Computed values

- Au(111) in contact with RuB2(210): r²SCAN+rVV10 work of separation 2.53 J/m², work of adhesion (at most twice the metal's surface energy) 2.45 J/m², contact angle 0 degrees, spacing 1.39 Å
- V(110) in contact with Mo2N(001): r²SCAN+rVV10 (remark: this method failed its lab check) work of separation 5.03 J/m², work of adhesion (at most twice the metal's surface energy) 5.03 J/m², contact angle 44 degrees
- P63/mmc V2AlC(0001) on C2/m Ga4GeO8(20-1): r²SCAN+rVV10 (remark: this method failed a lab check: work of separation) work of separation 2.74 J/m²
- Ta2AlC(0001) on ScPd3(111): r²SCAN+rVV10 work of separation 4.52 J/m², shortest distance across 2.52 Å, contact potential 0.57 eV
- cubic CdSe(110) on BaCu4S3(010): r²SCAN+rVV10 work of separation 0.41 J/m², shortest distance across 2.85 Å, interface dipole 1.71 eV
- Al4C3(0001) on Bi2O3(010): r²SCAN+rVV10 work of separation 0.73 J/m², shortest distance across 1.85 Å, interface dipole 0.53 eV
- CoSi2(111) on Mg(0001): r²SCAN+rVV10 work of separation 2.02 J/m², shortest distance across 2.58 Å, contact potential 1.35 eV
- AgMg(110) on Si-ended V3Si(111) (A15 structure): r²SCAN+rVV10 work of separation 2.28 J/m², work of adhesion (at most twice the metal's surface energy) 2.18 J/m², contact angle 0 degrees, spacing 1.79 Å
- Ti3AlC(100) on PbS(100): r²SCAN+rVV10 (remark: this method failed a lab check: work of separation) work of separation 1.92 J/m²
- Ba2ZnBi2(010) on SrMg2N2(10-11): r²SCAN+rVV10 work of separation 0.48 J/m², shortest distance across 3.14 Å, interface dipole 0.09 eV
- SrZnO2(001) on BiO2(100): r²SCAN+rVV10 work of separation 1.01 J/m², shortest distance across 2.13 Å, interface dipole 1.19 eV
- MgPdF6(01-12) on SiS2(100): r²SCAN+rVV10 work of separation 0.19 J/m², shortest distance across 2.90 Å, interface dipole 0.96 eV
- ScGe(111) on TiO2(110) [P42/mnm]: r²SCAN+rVV10 (remark: this method failed a lab check: work of separation) work of separation 1.38 J/m²
- AlN(10-10) on Al4CO4(110): r²SCAN+rVV10 work of separation 1.70 J/m², shortest distance across 1.85 Å, interface dipole -0.57 eV
- PtCoO2(01-12) on Fe3O4(100): r²SCAN+rVV10 work of separation 2.29 J/m², shortest distance across 2.00 Å, contact potential 1.33 eV
- Ga(001) on SnO(001): r²SCAN+rVV10 (remark: this method failed a lab check: work of separation) work of separation 0.36 J/m²
- CdSnP2(100) on Sr3Sn2O7(100): r²SCAN+rVV10 work of separation 0.49 J/m², shortest distance across 1.70 Å, interface dipole 3.34 eV
- Ia-3 Dy2O3(110) on R3m CsGeI3(11-20): r²SCAN+rVV10 work of separation 0.48 J/m², shortest distance across 1.79 Å, interface dipole -0.73 eV
- SnTe(110) on MoO3(100): r²SCAN+rVV10 work of separation 0.34 J/m², shortest distance across 2.39 Å, interface dipole -1.85 eV
- Co2FeAl(110) on SrTiO3(110): r²SCAN+rVV10 (remark: this method failed a lab check: work of separation) work of separation 1.17 J/m²
- Ag(111) in contact with MgF2(100): r²SCAN+rVV10 (remark: this method failed a lab check: a work of adhesion's change between two substrates) work of separation 0.33 J/m², work of adhesion (at most twice the metal's surface energy) 0.33 J/m², contact angle 137 degrees
- Ir(111) in contact with YOF(0001): r²SCAN+rVV10 (remark: this method failed a lab check: a work of adhesion's change between two substrates) work of separation 0.55 J/m², work of adhesion (at most twice the metal's surface energy) 0.55 J/m², contact angle 144 degrees
- ScB2(0001) on SrTa4O11(10-12): r²SCAN+rVV10 (remark: this method failed a lab check: work of separation) work of separation 2.83 J/m²
- InAs(100) on Sr4As2O(110): r²SCAN+rVV10 work of separation 1.01 J/m², shortest distance across 2.24 Å, interface dipole 2.62 eV